DFT results

B3LYP-D4/C-PCM with 12 explicit outer waters predicts that the aqueous species Cu(NO3)(OH)(H2O)⁻ (T-shaped, singlet, ligand bound by 1 O; ligand, in any protonation state: nitrate) has a Cu–O(ligand) distance (mean) of 2.001 Å, an average Cu–O(hydroxide) bond length of 1.926 Å, a d_avg(Cu–OH₂) of 2.212 Å, a count of donated hydrogen bonds to outer-sphere water of 2 and a H-bond count with outer waters (solute as acceptor) of 6.